Relaxed structures from a DFT study of a free-standing (-111) film of 5 cation layers cut from monoclinic (P21/c) Hf0.5Zr0.5O2; Hf and Zr in alternate planes, with 6 H2O taken up on each face per 44 Å² cell

They can include metastable forms, forms that only their symmetry keeps from distorting, and reference structures, such as a clean host or a free molecule. Many lattices were held, and may come from another functional. Learned potentials proposed many of the starting structures, and made any amorphous part.

A film (24 H, 10 Hf, 52 O and 10 Zr atoms), relaxed in r2SCAN+rVV10:
96
Lattice="6.7262 0 0 3.2387 6.5365 0 0 0 36.5" pbc="T T F"
H 5.976 4.242 7.02
O 6.303 4.431 7.903
H 7.834 5.474 8.063
H 6.738 3.595 8.215
O 8.685 5.828 8.381
H 5.263 0.169 8.813
H 3.237 4.956 8.978
O 7.486 2.352 9.116
H 4.801 4.652 9.104
H 6.623 1.968 9.421
H 1.86 1.048 9.502
H 4.621 2.284 9.547
O 3.925 4.452 9.488
O 5.004 1.436 9.815
H 7.773 3 9.813
H 3.385 0.76 9.872
O 2.453 0.455 10.025
H 8.229 5.007 10.146
O 8.325 4.303 10.81
O 5.564 3.572 11.416
O 0.162 0.103 11.54
Zr 3.644 4.46 11.768
O 3.345 2.413 11.883
Hf 5.373 1.532 11.977
O 7.26 6.482 12.19
Zr 2.055 0.854 12.25
Hf 7.032 4.48 12.528
O 7.334 2.31 12.789
O 5.119 5.397 13.061
O 2.302 4.562 13.343
O 5.129 1.872 14.012
O 2.346 1.119 14.404
O 6.842 4.245 14.636
Zr 7.079 2.028 14.927
O 3.417 6.53 15.084
Hf 5.347 5.651 15.222
Zr 8.839 4.969 15.351
O 4.069 4.071 15.486
Hf 3.853 2.045 15.61
O 7.318 6.398 15.936
O 1.882 2.957 16.143
O 5.781 2.146 16.509
O 5.137 6.056 17.203
O 9.086 5.254 17.576
O 3.61 1.838 17.764
Zr 7.102 6.17 18.088
O 6.906 4.125 18.186
Hf 2.12 3.244 18.342
Zr 5.595 2.577 18.513
O 0.83 1.676 18.643
Hf 3.844 6.187 18.787
O 4.087 3.997 19.091
O 5.37 0.567 19.311
O 5.793 6.263 19.669
O 1.906 3.653 20.336
O 5.849 2.861 20.727
O 3.611 5.977 20.927
Zr 3.866 3.776 21.242
O 3.67 1.733 21.345
Hf 5.604 0.855 21.517
Zr 2.364 0.176 21.658
O 7.565 5.817 21.788
Hf 7.344 3.791 21.923
O 0.853 1.597 22.228
O 5.386 4.702 22.46
O 2.559 3.896 22.83
O 5.385 1.293 23.511
O 2.62 0.465 23.847
O 7.082 3.535 24.05
Zr 7.401 1.366 24.36
O 3.719 5.862 24.487
Hf 5.67 4.972 24.634
Zr 2.342 4.312 24.818
Hf 4.08 1.372 25.089
O 4.373 3.418 25.052
O 7.574 5.744 25.261
O 2.137 2.322 25.502
O 6.051 1.306 26.066
H 6.192 1.997 26.752
O 5.381 5.234 26.752
H 9.335 6.082 26.774
O 2.913 5.175 27.009
H 3.967 5.232 26.961
H 5.864 6.002 27.099
O 3.578 1.098 27.3
H 5.953 3.943 27.635
H 3.022 1.823 27.664
H 4.279 0.907 27.984
O 6.301 3.12 28.079
H 2.531 3.996 28.08
H 7.247 3.257 28.277
O 2.292 3.178 28.591
H 6.068 0.15 28.845
H 5.807 1.674 28.921
O 5.43 0.799 29.164
H 2.633 3.302 29.48
